## Mo3N5W2 (P-6m2), ε_biax = -1.6% in the (0001) plane
PET-MAD-S 1.6 (machine-learned potential) results
energy relative to the unstrained cell: 8.991 meV/atom
mean in-plane stress, positive in tension: -9.451 GPa

## MgCdTe2 (I-42d), +3% uniaxial strain along [001]
PBE results
energy relative to the unstrained cell: 2.243 meV/atom
uniaxial stress, positive in tension: 0.729 GPa

## FeRhPtAl (Pmmm), +3% uniaxial strain along [010]
PET-OMat-S (machine-learned potential) results
energy relative to the unstrained cell: 6.524 meV/atom
uniaxial stress, positive in tension: 5.047 GPa

## Ga8P3NAs4 (R3m), -0.75% biaxial strain in the (0001) plane
PBE results
remark: doubtful: it includes the strain energy of another functional's geometry
energy relative to the unstrained cell: 6.277 meV/atom

## Fe4Co (Fmmm), +1% uniaxial strain along [010]
MACE-MPA-0 (machine-learned potential) results
energy relative to the unstrained cell: 1.044 meV/atom
uniaxial stress, positive in tension: 2.840 GPa

## GeNi3PtSi3 (Pm), under uniaxial strain of -1.5% in the [100] direction
LDA results
remark: doubtful
energy relative to the unstrained cell: 1.993 meV/atom

## Bi2SrV (I4/mmm), ε_biax = -0.5% in the (001) plane
SevenNet-0 (machine-learned potential) results
energy relative to the unstrained cell: 0.351 meV/atom
mean in-plane stress, positive in tension: -0.376 GPa

## lithium indium oxide (R-3m), under uniaxial strain of +0.75% in the [0001] direction
LAK results
energy relative to the unstrained cell: 0.185 meV/atom
uniaxial stress, positive in tension: 0.875 GPa

## Al5C3N (P63/mmc), -1% uniaxial strain along [0001]
PBEsol results
energy relative to the unstrained cell: 1.101 meV/atom
uniaxial stress, positive in tension: -3.145 GPa

## Cd6S3SeTe2 (P3m1), ε_biax = +3% in the (11-20) plane
PET-OMat-S (machine-learned potential) results
energy relative to the unstrained cell: 11.19 meV/atom
mean in-plane stress, positive in tension: 2.003 GPa

## GeO8Si2Sn (P2/m), under uniaxial strain of +2% in the [010] direction
rigid-ion Morse (force field) results
energy relative to the unstrained cell: 3.691 meV/atom
uniaxial stress, positive in tension: 6.162 GPa

## Al6NP5 (P31m), ε_biax = +2.4% in the (0001) plane
PBEsol results
energy relative to the unstrained cell: 13.38 meV/atom
mean in-plane stress, positive in tension: 4.750 GPa

## CHfN2Ti2 (Immm), (100)-plane biaxial strain: -2.4%, cell clamped out of plane
PET-OMat-S (machine-learned potential) results
energy relative to the unstrained cell: 23.75 meV/atom
mean in-plane stress, positive in tension: -15.79 GPa

## KInP2S7 (C2), -1.5% biaxial strain in the (010) plane
PBEsol results
energy relative to the unstrained cell: 1.753 meV/atom
mean in-plane stress, positive in tension: -0.698 GPa

## monoclinic BaBiO3 (C2/m), +3.38% shear strain between [100] and [010]
r²SCAN results
energy relative to the unstrained cell: 2.079 meV/atom
shear stress: 1.255 GPa

## Mo2S3Se (P2_1/m), ε_biax = +1.2% in the (001) plane
LDA results
energy relative to the unstrained cell: 4.415 meV/atom
mean in-plane stress, positive in tension: 3.280 GPa

## Hg4SeTe3 (R3m), under uniaxial strain of -0.5% in the [0001] direction
AM05 results
energy relative to the unstrained cell: 0.164 meV/atom
uniaxial stress, positive in tension: -0.278 GPa

## MgS (P63mc), -3% biaxial strain in the (0001) plane
PBEsol results
energy relative to the unstrained cell: 13.16 meV/atom
mean in-plane stress, positive in tension: -3.177 GPa

## Co4Fe5Pd (P4/mmm), (001)-plane biaxial strain: +1%, cell clamped out of plane
EAM (force field) results
remark: doubtful: it relaxed to a cell whose proportions differ from the given one's by over 8%
energy relative to the unstrained cell: 2.784 meV/atom
mean in-plane stress, positive in tension: 3.729 GPa

## N3NbTa2 (Cm), ε_biax = +1% in the (001) plane
SevenNet-0 (machine-learned potential) results
energy relative to the unstrained cell: 3.555 meV/atom
mean in-plane stress, positive in tension: 5.063 GPa

## bismuth chloride, 2D slab, isotropic in-plane strain of +1.2%
PET-OMat-S (machine-learned potential) results
energy relative to the unstrained cell: 0.928 meV/atom
mean in-plane stress, positive in tension: 0.222 N/m

## SD-Li2NO2P, ε_biax = +1% in the (010) plane
SevenNet-0 (machine-learned potential) results
energy relative to the unstrained cell: 1.082 meV/atom
mean in-plane stress, positive in tension: 1.736 GPa

## silicon-XII, ε_biax = -0.5% in the (0001) plane
PBEsol results
energy relative to the unstrained cell: 0.566 meV/atom
mean in-plane stress, positive in tension: -0.996 GPa

## Ga3Al3As5Sb (P3m1), -1% biaxial strain in the (0001) plane
PBEsol results
energy relative to the unstrained cell: 2.258 meV/atom
mean in-plane stress, positive in tension: -1.546 GPa